Computed values

optB88-vdW//rev-vdW-DF2 gives the reaction AlH3(N(CH3)3)* → AlH3* + N(CH3)3* on Al-terminated θ-CuAl2(001) precovered with 2.2 hfac per nm² (1.83 nm² cell, hfac: hexafluoroacetylacetonate) (remark: the same calculation in rev-vdW-DF2 missed its lab check on clean surfaces' barriers; the surface itself rearranges; the layer rearranges into a lower form than its reference; the layer has a lower arrangement that the search missed; counts from the reactant's rearranged layer; the search may have missed a lower arrangement of the layer; no saddle, and the path may rise further) an energy barrier of the proposed pathway from the adsorbed reactant of 1.00 eV.

harmonic transition-state theory on optB88-vdW//rev-vdW-DF2 predicts that the reaction Ru(cymene)(chd)* → Ru(cymene)* + chd* on Ru(0001) precovered with 10.1 H per nm² (1.59 nm² cell, chd: 1,3-cyclohexadiene, cymene: p-cymene) (remark: the same calculation in rev-vdW-DF2 missed its lab check on clean surfaces' barriers; the layer rearranges into a higher form than its reference, and a lower one may exist; the search may have missed a lower arrangement of the layer; the path may rise further; any barrier to entering the layer is left out; only an estimate, as no saddle converged; may be too fast, as any rise to the separated fragments isn't counted) has a log10 of the reactive sticking coefficient at 300 °C, neglecting site blocking by the layer of -2.7.

rev-vdW-DF2 predicts that the band of the symmetric Mo-N stretch of N bonded to two C and two Mo (mixed with the motion of the slab's own bonds; one mode per cell) at the reacting site before the step NMe2* → NMe* + CH3* (earlier: NMe2 is adsorbed alone) on clean Mo(110) surface (slab model with a cell area of 1.1 nm²) has a mean internuclear distance r of the bonds taking part in the stretch of 2.205 angstrom.

harmonic transition-state theory on RPBE//rev-vdW-DF2 gives surface decomposition of CH₃CNCH₃* to CH₃NCCH₂* + H* on the Al termination of Ni₂Al₃(10-11) a log10(k_1/s⁻¹), forward step, T = 200 °C of 1.4, a log10(k_1/s⁻¹), forward step, T = 300 °C of 3.4, a log10(k_1/s⁻¹), forward step, T = 400 °C of 4.9 and a log10 k_b (s⁻¹ per site, unit coverages) at 300 °C of -0.6.

r2SCAN+rVV10 gives a surface Si atom (bonded to H and 2 Si, and to O of the adsorbate; 1.6 Å below the adsorbate-free surface's top heavy atom) beside reacted N2O (split into N2 (with no bond to the surface) and O (on Si)) on (2×1)-reconstructed Si(100) surface with one Si–NH₂ and one Si–H per dimer, all Si–NH₂ on the same side of the row (surface coverage 0.85 nm⁻²) (remark: other products may be lower) a d(Si–H) of 1.50 angstrom, a Si–Si bond length of 2.35 angstrom and a bond length between surface Si and adsorbate O of 1.66 angstrom.

ωB97M-V//ωB97X-D3(BJ) gives gaseous RuF4I a spin multiplicity M of the ground electronic state of 4.

PBEsol predicts that ZnS (wurtzite), Ca content 33.3% of cation sites (fully relaxed, single Zn₃₂Ca₁₆S₄₈ SQS, single domain) (remark: not checked against measurements) has a stress-form piezoelectric constant (e33) of 0.99 C/m2, a stress-form piezoelectric constant (e31) of -0.21 C/m2, a stress-form piezoelectric constant (e15) of -0.31 C/m2 and a thin-film piezoelectric stress constant e31,f (clamped) of -0.43 C/m2.

LAK on r2SCAN geometries predicts that an O atom (bonded to 1 In and 2 Ga; 2.72 Å from the defect) at an O vacancy holding one H (charge -1; as H on metal; the missing O was bonded to 1 In and 3 Ga; nearest metals Ga at 1.4 Å, Ga at 2.0 Å, Ga at 2.3 Å, In at 3.1 Å and Ga at 3.3 Å) in indium gallium oxide (amorphous, 1 In per 2 Ga) (remark: such values missed their lab check; a learned potential made the glass; metals trap two of the electrons, and in HSE06 such forms are almost never as stable as charge +1) has a C_Q(¹⁷O) of 4.40 MHz.

r2SCAN on HSE06 geometries predicts that Zr-site La neighboring O-site N (La_{Zr}–N_{O}) in monoclinic ZrO₂ [P2₁/c] (charge +3, spin 1/2, on the O site with 3 Zr at a mean 2.09 Å, about C1 symmetry, nucleus: O with 1 N at 1.34 Å, 2 Zr at 2.19 to 2.44 Å and 1 La at 2.40 Å, 1.34 Å from the atom with the most spin) has a ¹⁷O quadrupole coupling constant of -11.7 MHz and an atomic spin population (Voronoi partitioning) of 0.153 electrons.

PBEsol ΔSCF on r2SCAN+rVV10 geometries gives an N atom (in C12H29N3Ta; bonded to C and Ta) of the adsorbed product of the step O-H* + Ta(NtBu)(NEt2)3 → O-Ta(NtBu)(NEt2)2* + HNEt2 on hydroxylated α-Al₂O₃(0001) surface with 15.3 bridging OH groups per nm² (surface coverage 0.73 nm⁻²) (remark: its lab check passed, but had no case like this; the product may have lower forms) a N 1s core-level binding energy (CLBE, from the surface's pre-adsorption vacuum level, aligned to one measured peak) of 400.54 eV.

rev-vdW-DF2 gives atomic I adsorbed on Si-terminated C54-TiSi2(111) precovered with 4.4 CH3CH(CH3)O per nm² (periodic surface cell of 1.36 square nanometres) (remark: the surface itself rearranges; the layer rearranges into a higher form than its reference, and a lower one may exist; the layer has a lower arrangement that the search missed; the search may have missed a lower arrangement of the layer) a sum of net atomic Bader charges over the adsorbate of -0.43 e, an adsorption-induced work function shift Δφ of 0.16 eV and a largest harmonic frequency of the adsorbed species of 95 cm^-1.

r2SCAN on HSE06 geometries predicts that Ti on Al's site next to Zr on Al's site in wurtzite AlN [P63mc] (charge 0, spin 1, about Cs symmetry, nucleus: Al with 4 N at 1.83 to 1.90 Å, 3.23 Å from the atom with the most spin, mean of 2 alike) (remark: the ground state is unsure) has an e²qQ/h of ²⁷Al of 3.41 MHz and an atomic spin population (Voronoi partitioning) of 0.014 electrons.

r2SCAN+rVV10 predicts that N₂/bixbyite-In₂O₃(111) (clean surface) (undissociated, 0.56 molecules/nm²) has a minimum non-bonding separation of adsorbate N from surface In of 2.90 angstrom and a largest N-N bond length change upon adsorption of 0.001 angstrom.

ωB97M-V/SMD//B3LYP-D4 gives the Sn-O bond-breaking step in wet etching of SnO (modeled by the Sn(OH)-OSnOH cluster) by liquid water (hydrolysis in pure water, 3 additional explicit water molecules) (remark: this method missed its lab check; rough, as its top isn't a saddle; the metal has fewer neighbors than in many solids, so may react far more easily than its film; the metal may hold too few waters; ωB97M-V's barriers on metals are below measured ones; forms with a further bridge, which can be much lower, were left out) a largest free energy barrier at 25 °C measured from the reactants or any preceding minimum of 23.1 kJ mol⁻¹ and a log10 of the pseudo-first-order Eyring rate constant per bond in s⁻¹ at 25 °C in pure water of 8.7.

r2SCAN+rVV10 gives a single Au adatom at a close-packed step of Rh(100) (remark: this method missed its lab check on barriers; the program warned about an electronic state; the slab's magnetism may be an artefact) a terrace migration energy for hopping, upper terrace of 0.619 eV, a step-edge diffusion barrier (hopping along the step's foot) of 0.390 eV, an interlayer hopping barrier E_a, upper step edge → lower terrace of 0.797 eV and an E_ES (hopping), descent saddle relative to terrace saddle of 0.208 eV.

LAK on r2SCAN geometries gives InGaZnO4 (R3m) with Ti on 25% of the Zn sites (3.1×10²¹ cm⁻³) (crystal with Ga and Zn in separate layers, periodic array of neutral dopants, at the undoped r2SCAN lattice, site symmetry m, no spin-orbit coupling) (remark: not checked against measurements; another form is close in energy, and other methods may prefer it) a magnetic moment per dopant atom of 1.01 μ_B, a Ti local moment of 0.88 μ_B and a magnetic moment on the atoms neighboring Ti of -0.01 μ_B.